DFT results

AcBiOS2 in #129 by r²SCAN → shortest Ac–O bond length 2.45 Å, shortest Bi–S bond length 2.49 Å
RbMgFe2Br8 in #1 by r²SCAN+U+rVV10 → principal EFG component V_zz at the Rb site 0.36 ×10²¹ V/m², electric field gradient asymmetry η at the rubidium nucleus 0.91, Rb quadrupolar coupling magnitude 1.17 MHz, Rb NQR frequency ν_NQR (highest line) 0.659 MHz, principal EFG component V_zz at the Mg site 0.27 ×10²¹ V/m², electric field gradient asymmetry η at the magnesium nucleus 0.48
YPt2In3 in #191 by r²SCAN → ε_2^inter(3 eV) 13, ε_2^inter(5 eV) 6.3
KNp2Se6 in Immm by r²SCAN+rVV10 → calculated energy gap E_g in the insulating spin channel 1.35 eV